crystal	symmetry	system	method	result
Mg2Ru2P (magnesium ruthenium phosphide)	#127	(1 0 0) surface plane, 12.0 Å slab	r2SCAN	mean NN distance 2.419 Å; z_max − z_min of the slab's atomic positions 11.07 Å; closest atom–atom distance 2.186 Å
KScTi2O6 (potassium scandium titanium oxide)	#15	(0 0 1) surface plane, 11.7 Å slab	HSE06	mean NN distance 1.895 Å; z_max − z_min of the slab's atomic positions 9.995 Å; closest atom–atom distance 1.764 Å
MgLaPt4Al2 intermetallic	#166	(11-20) surface plane, 10.7 Å slab	r2SCAN	mean NN distance 2.611 Å; z_max − z_min of the slab's atomic positions 9.396 Å; closest atom–atom distance 2.472 Å
Pd7Cu4Ga intermetallic	#164	(10-10) surface plane, 11.0 Å slab	r2SCAN	mean NN distance 2.497 Å; z_max − z_min of the slab's atomic positions 9.626 Å; closest atom–atom distance 2.441 Å
PtCu4Ga intermetallic	#164	(10-10) surface plane, 7.2 Å slab	r2SCAN	mean NN distance 2.476 Å; z_max − z_min of the slab's atomic positions 5.187 Å; closest atom–atom distance 2.449 Å
NbFeNiGa intermetallic	#119	(1 0 0) surface plane, 3.8 Å slab	r2SCAN	mean NN distance 2.408 Å; z_max − z_min of the slab's atomic positions 2.210 Å; closest atom–atom distance 2.371 Å
MgV5Ru6 intermetallic	-	(001) thin film, ≈13-Å-thick layer, film plane {110} in the underlying cubic frame, outermost Ru exchanged for Os	PBEsol	mean NN distance 2.522 Å; out-of-plane distance between the outermost atoms 10.79 Å; substituent–host nearest-neighbor distance in the film 2.419 Å
Sc2Hf3N4 (scandium hafnium nitride)	#164	(10-10) surface plane, 5.5 Å slab	r2SCAN	mean NN distance 2.085 Å; z_max − z_min of the slab's atomic positions 4.335 Å; closest atom–atom distance 2.007 Å